1T-VSe2 (space group P-3m1), +1.6% biaxial strain in the (0001) plane, other dimensions held by r2SCAN+D3(BJ) (remark: without LO-TO splitting) → highest-frequency Γ mode without LO–TO splitting 301 cm^-1
Ni2Co3Pd (space group P-6m2), (11-20) plane strained biaxially by -1.5% by vdW-DF-C09 → magnetic moment per atom 1.13 μB per atom